DFT results

| compound | space group | case | method | remark | sole stable charge state [e] |
|---|---|---|---|---|---|
| zinc-blende BP | F-43m | Ga on B's site | HSE06 | - | 0.00 |
| diamond (C) | - | tin at a substitutional site | r²SCAN with HSE06 band edges | a further charge may be stable | 0.00 |